a-InGaZnO4 (cooled at 3 K/ps) with interstitial O; HSE06 (relaxed in HSE06) (remark: a learned potential made the glass; not checked against measurements; it may sooner change its charge at some sites; a lower hop is often missed); standard deviation over sites of the lowest single-hop barrier (charge -2, the spare oxide ion moves on) 0.35 eV